AuAlS2 (P63/mmc), (10-10) surface, ending in AuS2 over 2 Al, from the bulk band edges / HSE06 / ionization potential (IP): 6.85 eV